TASK predicts that O interstitial near the amorphous SiO2/amorphous InGaZnO4 interface (distance to interface 2 = 1.1 Å, in a-InGaZnO4, CN(In) = 3 at q = +2, CN(Ga) = 1 and CN(Zn) = 2 at q = -2) (remark: one site in one model; a metastable level in HSE06; the glass itself may hold the carrier; not converged with the cell's size; the same calculation in HSE06 missed its lab check) has an E(-1/-2) − EV, with EV of amorphous InGaZnO4 of 0.79 eV.
PBE0-D3(BJ)/SMD//B3LYP-D4 gives the aqueous cleavage of the Si-O bond of Si(CH=CH2)(OH)2-OSiH3 (a cluster model of a low-k film or a silane's monolayer) by HF with H3O⁺ (associative route in 1 M pre-associated etchant with 3 extra explicit solvent waters, an alternative to the lowest-lying route located) (remark: this method missed its lab check) a maximum Gibbs energy rise from the reactants or any minimum to a later transition state at 25 °C of 69.0 kJ/mol.
r2SCAN+rVV10//rev-vdW-DF2 gives adsorbed CO2 on Pt(111) (remark: the same calculation in rev-vdW-DF2 missed its lab check) an adsorption energy (negative values indicate binding) of -0.26 eV and an energy of formation from H2O(g), CH4(g) and H2(g) of 2.06 eV.
a collision-limit estimate on PBE0-D3(BJ) predicts that the gas-phase reaction Pt(iPrCp)2 → Pt(iPrCp) + iPrCp (remark: not checked against measurements) has a log10 of the upper limit to the high-pressure-limit rate constant (s⁻¹) at 200 °C of -14.1, a log10 of the upper limit to the high-pressure-limit rate constant (s⁻¹) at 300 °C of -7.8 and a log10 of the upper limit to the high-pressure-limit rate constant (s⁻¹) at 400 °C of -3.4.
HISS + one-dimensional multiphonon theory with HSE06 coupling predicts that an Ag substitutional on Ga in beta-gallia (C2/m) (on Ga bonded to 6 O at 2.00 Å on average, magnetization 0 μB per cell at charge +2 and 1 μB per cell at charge +1) (remark: a lower electronic state was found; the host also self-traps holes; the repulsion is overstated; depends on where the coupling is taken; such values missed their lab check badly, and real capture can be far faster) has a σp(T = 300 K) for direct multiphonon capture of a hole at a defect of charge +1 of 1.2e-20 cm².
r2SCAN predicts that an In atom (bonded to 5 O; to 6 O without the defect; 3.42 Å from the defect) at interstitial H (charge +1; as a hydroxyl; nearest metals In at 2.6 Å, In at 2.6 Å, In at 2.7 Å, Ga at 2.8 Å and Ga at 2.9 Å) in amorphous 3:1:2 indium-gallium-zinc oxide (remark: not checked against measurements; a learned potential made the glass; without the cell's charged background, about 0.2 eV higher per unit of positive charge; with the core hole its sign may differ) has an initial-state In 1s core-level shift (CLS) from the mean In binding energy in the defect-free film of 0.19 eV and an initial-state In 1s core-level binding energy shift relative to the same atom in the defect-free structure of 0.00 eV.
HSE06 on r2SCAN geometries predicts that a Zn atom (bonded to 4 O; 2.66 Å from the defect) at interstitial H (charge +1; as a hydroxyl; nearest metals Zn at 2.4 Å, Zn at 2.5 Å, Zn at 2.5 Å, Zn at 2.6 Å and Zn at 2.7 Å) in amorphous In-Zn-O with In:Zn = 1:5 (remark: such values missed their lab check; a learned potential made the glass; includes a lasting rearrangement of the glass) has a ⁶⁷Zn quadrupole coupling constant (C_Q) of 28.5 MHz.
rev-vdW-DF2//r2SCAN+rVV10 predicts that the ligand transfer O* + Hacac → O-H* + acac*, which hands acac to a top Ti atom (originally bonded to 5 O) on bare anatase TiO2(101) (1.55 nm² cell) (remark: not checked against measurements) has an adsorption energy of the unreacted molecule (negative = exothermic) of -1.08 eV and an energy of the product relative to the separated reactants of -1.19 eV.